Within r2SCAN, PbSiO4 (space group I-4, #82) is found to have a ΔHf of -1.80 eV per atom. Within PET-MAD-S 1.6 (machine-learned potential), MgZn3Sc4 (space group R-3m, #166) is found to have a ΔHf of -0.33 eV per atom. Within HSE06, In3Al (space group P63/mmc, #194) is found to have a ΔHf of 0.13 eV per atom. Within MACE-MPA-0 (machine-learned potential), In5AlNi2Rh4 (space group I4/mmm, #139) is found to have a ΔHf of -0.40 eV per atom. Within vdW-DF2, Pt2ZrHfSe4Te4 (space group C2/m, #12) is found to have a ΔHf of -0.57 eV per atom. Within PBEsol, Al2GaBSb4 (space group R3m, #160) is found to have a ΔHf of 0.13 eV per atom. Within PBEsol, CsRbSe (space group P4/nmm, #129) is found to have a ΔHf of -1.00 eV per atom. HgNaCsO2 (space group I4mm, #107) was studied in AM05, where its ΔHf equals -0.98 eV per atom. Within HSE06, MoZrSi2 (space group Pmc21, #26) is found to have a ΔHf of -0.52 eV per atom. TiCr5Ga2 (space group P-4m2) was studied in PBEsol, where its ΔHf equals -0.10 eV per atom. K2SiH6 (space group Fm-3m, #225) was studied in HSE06, where its ΔHf equals -0.20 eV per atom. Within LDA, Sc2S (space group P4/nmm, #129) (remark: doubtful: it includes the strain energy of another functional's geometry) is found to have a ΔHf of -1.42 eV per atom. Within PBEsol, TlNiMg4 (space group I422, #97) is found to have a ΔHf of -0.03 eV per atom. Within SevenNet-l3i5 (machine-learned potential), GaAgSTe (space group I212121, #24) is found to have a ΔHf of -0.37 eV per atom. Cu2Ni3Co (space group P2/m, #10) was studied in MS-B86bl (remark: doubtful: it includes the strain energy of another functional's geometry), where its ΔHf equals 0.05 eV per atom. PbSn3S2Se2 (space group C2/m, #12) was studied in r2SCAN, where its ΔHf equals -0.47 eV per atom. Within HSE06, SnPb2GeP4 (space group I-4, #82) is found to have a ΔHf of 0.13 eV per atom. Within r2SCAN, SrBaNa2Sb2 (space group P-4m2, #115) is found to have a ΔHf of -0.98 eV per atom. Within optPBE-vdW, Hg5MgSe4Te2 (space group P3m1, #156) is found to have a ΔHf of -0.26 eV per atom. CdPbSnS3 (space group Pmn21) was studied in HSE06, where its ΔHf equals -0.53 eV per atom. Within PBEsol, BaCa5HfO8 (space group Immm) is found to have a ΔHf of -3.05 eV per atom. AlTlZnSeTe3 (space group P1, #1) was studied in HSE06, where its ΔHf equals -0.50 eV per atom. Sc3CaN (space group Pm-3m, #221) was studied in PBEsol, where its ΔHf equals -0.51 eV per atom. Ga2ZnSrO5 (space group C2, #5) was studied in SevenNet-0+D3(BJ) (machine-learned potential), where its ΔHf equals -1.99 eV per atom. TiNb2MoN4 (space group Pmm2) was studied in r2SCAN, where its ΔHf equals -1.24 eV per atom. BaAsH (space group P21/m, #11) was studied in PET-OMat-S (machine-learned potential), where its ΔHf equals -0.72 eV per atom. Within SCAN+rVV10, NbZrN2 (space group P-6, #174) (remark: doubtful: it includes the strain energy of another functional's geometry) is found to have a ΔHf of -1.59 eV per atom. Within r2SCAN+D3(BJ), Al4RuY5 (space group P4/mmm, #123) is found to have a ΔHf of -0.47 eV per atom. Within PET-MAD-S 1.6 (machine-learned potential), Ba3HfTi2P6 (space group C2/m) is found to have a ΔHf of -1.20 eV per atom. SnRbKCl6 (space group P3m1, #156) was studied in r2SCAN, where its ΔHf equals -1.71 eV per atom. ZnSiAs2 (space group Pna21, #33) was studied in PBEsol, where its ΔHf equals -0.16 eV per atom. In experiments on ZnSiAs2 (I-42d), the formation enthalpy is -92.9 kJ/mol. Within LDA, YCaNO (space group P4/mmm, #123) is found to have a ΔHf of -2.87 eV per atom.